r²SCAN+rVV10 run on tetragonal (P42/nmc) HfO2 with Al on 12.5% of the cation sites and compensating vacancies on 3.12% of the O sites, with the dopants filling adjacent cation planes in turn, normal to the polar phase's a axis, stress-free, Hf28Al4O62 cell (remark: not checked against measurements; the tetragonal cell is distorted, and is tetragonal only on average; the cell is held, and may deform if free) finished: mean electronic dielectric constant = 4.52
transition-state theory on HSE06-D3(BJ)//r²SCAN+rVV10 run on clean GaAs(110), reaction SiH4(g) → SiH3* + H* (dissociative adsorption; SiH3 goes to the As atom and H to the Ga atom) at two bonded surface atoms (bare Ga and bare As), 1.35 nm² cell (remark: r2SCAN+rVV10 missed its lab check on barriers; a lower path may exist) finished: log10 of the gas-surface reaction rate in s⁻¹ per free site at a reactant gas pressure of 1 Torr and 400 °C = -2.6, log10 of the gas-surface reaction rate in s⁻¹ per free site at a reactant gas pressure of 1 Torr and 550 °C = -1.5, log10 of the gas-surface reaction rate in s⁻¹ per free site at a reactant gas pressure of 1 Torr and 700 °C = -0.7, log10 of the rate constant in s⁻¹ from the adsorbed state at 400 °C = 3.4, log10 of the rate constant in s⁻¹ from the adsorbed state at 550 °C = 5.0, log10 of the rate constant in s⁻¹ from the adsorbed state at 700 °C = 6.1
r²SCAN+rVV10 run on otherwise H-covered GaN(0001), reaction CH3* + H* → CH4(g) (recombinative desorption) at two neighbouring top atoms (In-CH3 and Ga-H), H on three top atoms in four, 1.05 nm² cell (remark: this method missed its lab check on barriers) finished: forward reaction barrier, E_a,fwd = 2.59 eV, E_a,rev (from adsorbed products) = 1.65 eV
rev-vdW-DF2 run on CO2/NiAl(110) with mixed Al/Ni termination finished: shortest O–Al bond length between adsorbate and surface = 1.90 angstrom, shortest C–Ni bond length between adsorbate and surface = 1.90 angstrom, shortest C–Al bond length between adsorbate and surface = 2.42 angstrom, O–C bond distance in the adsorbate = 1.30 angstrom
harmonic transition-state theory on optB88-vdW//rev-vdW-DF2 run on cleavage of fluorine from surface-bound SiF2CH3, with SiFCH3 and F both staying adsorbed, on TaSi2(10-12) terminated by silicon (remark: the same calculation in rev-vdW-DF2 missed its lab check on barriers; the saddle has no imaginary mode on a rigid slab) finished: log10 k_fwd (s⁻¹) at 200 °C = 9.5, log10 k_fwd (s⁻¹) at 300 °C = 10.1, log10 k_fwd (s⁻¹) at 400 °C = 10.6
RPBE on rescaled r²SCAN geometries run on MoP (P-6m2), free-standing 1.78 nm thick (11-20) film, 11 atomic layers (remark: functionals differ widely on its moments) finished: DOS at E_F = 0.760 states/(eV atom)
transition-state theory on HSE06-D3(BJ)//r²SCAN+rVV10 run on amorphous WO3 slab with a surface OH density of 4.1 per nm², modeling the native oxide on tungsten, reaction SiMe2(NMe2)2 → SiMe2(NMe2)* + NMe2* (SiMe2(NMe2)2 = bis(dimethylamino)dimethylsilane), 1.46 nm² cell, gas at 10 Pa (remark: r2SCAN+rVV10 missed its lab check on sticking probabilities; one patch of a glass that a learned potential made; the product can fall back, so it assumes a further step that takes 1 s; with estimated vibrations) finished: log10 of the net turnover frequency in s⁻¹ at 150 °C, neglecting competing reactions = -2.4, log10 of the net turnover frequency in s⁻¹ at 250 °C, neglecting competing reactions = -5.1, log10 of the net turnover frequency in s⁻¹ at 350 °C, neglecting competing reactions = -6.9, log10 of the net turnover frequency in s⁻¹ at 450 °C, neglecting competing reactions = -8.3
B2GP-PLYP-D3(BJ)//ωB97X-D3(BJ) run on the gas-phase dissociative electron attachment e⁻ + HiPr-amd → iPr-amd⁻ + H, parent molecule: N,N'-diisopropylacetamidine (remark: not checked against measurements) finished: thermodynamic threshold (T = 0 K) = 2.11 eV
RPBE//r²SCAN+rVV10 run on β-ZrF4(100) carrying one extra ZrF4 formula unit, reaction Zr* + 4 F* + 3 Al(CH3)3(g) → ZrF(CH3)3(g) + 3 AlF(CH3)2(g) at the added Zr atom (originally bonded to 6 F), 1.54 nm² cell (remark: r2SCAN+rVV10 missed its lab check on which materials etch) finished: ΔE_rxn per atom removed (overall reaction) = 0.87 eV
r²SCAN-D4//ωB97X-D3(BJ) run on process YF3(g) + e⁻ → YF2(g) + F⁺(g) + 2e⁻ (remark: not checked against measurements) finished: thermodynamic threshold (T = 0 K) = 24.16 eV
r²SCAN-D4//ωB97X-D3(BJ) run on gas-phase dissociative ionization e⁻ + Ga(C5Me5)Me → GaMe + C5Me5⁺ + 2 e⁻ (remark: not checked against measurements) finished: thermodynamic threshold (T = 0 K) = 7.75 eV
a mean-field microkinetic model on r²SCAN+rVV10//rev-vdW-DF2 (worse than guessing on published processes) run on thermal ALD of Ru on Ru(0001) from Ru(CO)5, then O3, then H2, doses: 10 Pa for 2 s then 100 Pa for 10 s then 100 Pa for 10 s, with 5 s purges (remark: this model missed its lab check; the model has no sink for the precursor's carbon, so any that stays limits growth; unlimited, CVD-like growth from an endless supply of gas) finished: net Ru deposition per ALD cycle at 100 °C = 3.5 atoms/nm², net Ru deposition per ALD cycle at 200 °C = 210 atoms/nm²
r²SCAN+rVV10 run on 5-atom Ta cluster on bare θ-TaN(0001), ending in Ta, lowest form found, unreacted with the surface (remark: this method missed its lab check; the program warned about an electronic state; the slab's magnetism may be an artefact) finished: binding energy per atom relative to isolated adatoms (positive = bound) = 0.58 eV, E_(N−1) + E_1 − E_N (adsorbed clusters and isolated adatom) = 0.76 eV, formation energy per metal atom (reference: bulk metal) = 0.67 eV, E_b/n relative to isolated gas-phase atoms (positive = bound) = 7.63 eV, fragmentation energy, N → 3 + 2 atoms, both fragments adsorbed = 0.95 eV
r²SCAN+rVV10 run on wurtzite AlN co-doped with Mg (16.7% of cation sites) and Zr (16.7% of cation sites), (0001) film at -3% biaxial strain, one quasi-random Al32Mg8Zr8N48 cell, single domain (remark: this method missed its lab check) finished: effective piezoelectric coefficient d33,f of a clamped film along the film normal = 5.09 pm/V
HSE06-D3(BJ)//r²SCAN+rVV10 run on a-SiO2 (4.1 OH/nm²), etch step (*O)SiF3 + HCOOH(g) → *OH + SiF3(OCHO)(g) (HCOOH breaking the last Si-O back bond; once the site has reacted with 2 HF), at the Si that starts bonded to F at 1.56, F at 1.57, F at 1.57 and O at 1.60 Å, whose 1.60 Å bond breaks, 1.45 nm² cell (remark: r2SCAN+rVV10 missed its lab check on barriers; a higher saddle may lie on the way; one patch of a glass that a learned potential made; one site of one small amorphous model; the saddle covers only a later part of the step; the saddle covers only part of the step; the surface is metastable, as it has a lower form) finished: E_a,rev (from adsorbed products) = 0.13 eV
r2SCAN meta-GGA run on amorphous InGaZnO4 (cooled at 3 K/ps), Ga atom (bonded to 4 O; 2.44 Å from the defect) at interstitial H (charge -1; as a hydroxyl; nearest metals Ga at 2.4 Å, Zn at 2.5 Å, Ga at 2.5 Å, Zn at 2.7 Å and Zn at 2.8 Å) (remark: such values missed their lab check; a learned potential made the glass; it may ionize in a larger cell; metals trap two of the electrons, and in HSE06 such forms are almost never as stable as charge +1; includes a lasting rearrangement of the glass) finished: ⁷¹Ga quadrupole coupling C_Q (eQV_zz/h) = -21.8 MHz, asymmetry parameter of the nuclear quadrupole interaction = 0.16
TASK on r²SCAN+rVV10 geometries run on 2H-WS2 (space group P63/mmc) with Ta replacing 4.17% of the W atoms (7.7×10²⁰ cm⁻³), bulk layered crystal, periodic array of neutral dopants, at the undoped r2SCAN+rVV10 lattice, no spin-orbit coupling (remark: not checked against measurements) finished: impurity scattering potential for holes (rms matrix element times cell volume) at q = 0.66 Å⁻¹ and 0.67 eV from the valence band edge = 97 eV Å³
r2SCAN meta-GGA run on CoSi2 (Fm-3m), free-standing 1.23 nm thick (111) film, 12 atomic layers, both faces Si-terminated and cut 0.77 Å above the next Co layer, with 8.2 O atoms/nm² adsorbed in an ordered layer on the top face, 300 K, current along [10-1] (remark: not checked against measurements) finished: conductance per unit width in the ballistic limit = 13.0 G₀/nm, Sharvin conductance per unit area = 0.820 ×10¹⁵ S/m², ballistic G/A as a fraction of the bulk value = 1.03, CRTA conductivity divided by the bulk value at identical τ = 0.746, ballistic conductance ratio G/G_clean (same crystallographic direction) = 0.958
ωB97X-D3(BJ) run on [HfI4···Si(NH2)3]‡ transition state on the gas-phase pathway to HfI3 + SiI(NH2)3, doublet path; second reactant: a molecular model of a K centre, which is a threefold Si with an unpaired electron; surface modeled: silicon nitride (remark: another of the model's groups binds in the highest saddle, which may lie too low) finished: absolute value of the imaginary frequency = 53 cm⁻¹, length of the additional Hf-N bond between the two reactants = 2.37 angstrom, Mayer bond order of the additional Hf–N bond between the two reactants = 0.40, length of the additional Hf-Si bond between the two reactants = 2.89 angstrom, Mayer bond order of the additional Hf–Si bond between the two reactants = 0.42, sum of Hirshfeld atomic charges Σq over the fragment from reactant 1 = -0.28 e
HSE06 hybrid DFT run on hexagonal YPd2Al (P6_3/mmc), r2SCAN structure finished: average Fermi velocity = 7.24 ×10⁵ m/s
B2GP-PLYP-D3(BJ)//ωB97X-D3(BJ) run on gas-phase dissociative ionization e⁻ + MoCl4(OMe) → MoCl3(OMe) + Cl⁺ + 2 e⁻ (remark: not checked against measurements) finished: thermodynamic threshold (T = 0 K) = 15.42 eV
optB88-vdW//r²SCAN+rVV10 run on bare (111) face of copper, reaction Hf(NEtMe)4 → Hf(NEtMe)3* + NEtMe* (Hf(NEtMe)4 = tetrakis(ethylmethylamido)hafnium) at a full inhibitor layer of 3-hexyne (bound by hexyne → C6H9* + ½ H2; 2.7 per nm²), 1.48 nm² cell (remark: not checked against measurements) finished: adsorbed-product state energy with respect to the isolated reactants = 0.65 eV
HSE06 hybrid DFT run on monoclinic ZrO2, Hg-for-Zr substitution, net spin 0 μB at charge 0 and 1 μB at charge -1, in a metastable form at charge 0 (remark: a lower electronic state was found; one charge is never the lowest (negative U); such values missed their lab check) finished: relaxation energy in charge state 0, from the equilibrium geometry of charge state -1 = 0.98 eV, S (q = 0, from the q = -1 geometry) = 27, effective mode energy in charge state 0, one-dimensional 0/-1 configuration coordinate = 30 meV, relaxation energy in charge state -1, from the equilibrium geometry of charge state 0 = 1.19 eV, S (q = -1, from the q = 0 geometry) = 38, effective mode energy in charge state -1, one-dimensional 0/-1 configuration coordinate = 26 meV
r2SCAN meta-GGA run on Si substituting for Al at the coincidence interface of Al-terminated θ-CuAl2(001) with TiN(001), one solute atom per 0.72 nm², matched at 1:4 surface cells, rotated by 0°, TiN strained by 0.3% and 0.3% (remark: not checked against measurements; an idealized interface, with no sites tried inside the TiN) finished: bulk-to-surface segregation energy (substitutional in CuAl2 to the TiN fracture face, negative when the surface is preferred) = 0.97 eV
HSE06-D3//r²SCAN+rVV10 run on atomic O adsorbed on 4H-SiC(0001), with one OH on each top Si atom, coverage 1.02 per nm² (remark: not checked against measurements; an idealized termination; at best metastable, as a reacted form is lower in r2SCAN+rVV10) finished: energy of adsorption, negative when adsorption is favorable = -0.31 eV, adsorption energy relative to ½ O2 = 2.40 eV
r²SCAN + Kubo-Greenwood on PBEsol geometries run on tetragonal Mo2N (I4_1/amd), random distribution of Cl on the N sublattice, 6.2 per 100 lattice sites, or 19% of the N sites, atoms at rest, averaged over directions (remark: not checked against measurements; the perfect host distorts too; even the perfect host changes shape in PBEsol, so it may not keep this structure; a cell changed shape, which a film might not allow; not fully relaxed) finished: residual resistivity ρ_0 = 121 μΩ-cm, ratio of residual resistivity ρ_0 to defect content = 19 μΩ cm per % of sites
DFT (PBEsol) run on supported Au_3 cluster on bare α-Al2O3(0001), unreacted with the surface (remark: the same calculation in r2SCAN+rVV10 missed its lab check; the flat form isn't level) finished: energy of the heaped or upright form less the flat-lying form = 0.29 eV
r²SCAN+rVV10 run on wurtzite GaN with 4.17% B on the cation sublattice, (0001) film at -2% biaxial strain, one quasi-random Ga46B2N48 cell finished: mean in-plane Born effective charge of Ga (plane normal to c) = 2.60 e, mean BEC of Ga along c = 2.76 e, mean in-plane Born effective charge of B (plane normal to c) = 2.36 e, mean BEC of B along c = 2.47 e, mean in-plane Born effective charge of N (plane normal to c) = -2.59 e, mean BEC of N along c = -2.75 e
r²SCAN molecular dynamics run on graphite(0001), one impact of a neutral 42 eV Ar atom, incident along the normal, aimed at a point 0.1 Å from the middle of the widest gap between the top atoms, on a line that passes 1.32 Å from C at the top and 1.36 Å from C at the top, slab at 0 K (remark: the total energy wasn't well conserved; the whole top sheet rose, which only so small a cell allows; one trajectory, not a mean) finished: final kinetic energy E_k of the atoms left behind after a 380 fs simulation = 10.06 eV, potential energy change at the end of the simulation (380 fs) = 13.66 eV, energy lost to the surrounding solid (modeled as damping) by the end of the simulation at 380 fs = 15.16 eV
HSE06 on r²SCAN geometries run on an extra Cd atom in amorphous Al2O3, Fermi level at mid-gap (remark: not checked against measurements; a learned potential made the glass) finished: minimum-energy charge state q = 2 e
r²SCAN on r²SCAN+rVV10 geometries run on hydroxylated m-HfO2(-111) slab with 2.3 singly coordinated and 2.3 bridge-bonded OH groups per nm² of surface, surface O atom (bonded to 3 Hf, and to Hf of the adsorbate; 1.2 Å below the adsorbate-free surface's top heavy atom) beside the adsorbed product of the step O-H* + Hf(MeCp)2Me(OMe) → O-Hf(MeCp)Me(OMe)* + MeCpH, coverage 0.76 per nm² (remark: the product may have lower forms) finished: ground-state partial charge on O from Bader analysis = -1.35 e, Bader charge of O with the core hole (hole charge included) = -0.83 e
r2SCAN meta-GGA run on P21/c ZrO2 with 6.25% of the cations replaced by Ba and 6.25% by W, stress-free, one quasi-random Zr28Ba2W2O64 cell (remark: not checked against measurements) finished: mean electronic dielectric constant = 4.85